{"formula": "Pr5Ru3Al2", "sg": "#199", "xc": "r2SCAN meta-GGA", "density ρ [g/cm³]": 7.22, "energy above the convex hull of competing phases [meV per atom]": 3, "DOS at EF [per eV per atom]": 0.61}